NaInGeS4 (I-4, tetragonal)
functional: HSE06
mean atomic volume: 27.0 Å³ per atom

Zr4N3 (R3m, rhombohedral), -0.8% biaxial strain parallel to (0001)
functional: r²SCAN
mean atomic volume: 13.7 Å³ per atom